Simulation summary

Within LDA, CuCo₅Ni₂ (space group #65) is found to have a volume per atom of 10.1 Å³/atom.

Zn₄Pt₅Co (space group #123) was studied in PBEsol, where its isotropic shear modulus μ (Hill approximation) equals 80.37 GPa, its E_VRH equals 214.0 GPa, its single-crystal elastic constant C11 equals 360.8 GPa, its single-crystal elastic constant C12 equals 109.2 GPa, its single-crystal elastic constant C13 equals 178.1 GPa and its single-crystal elastic constant C33 equals 257.3 GPa.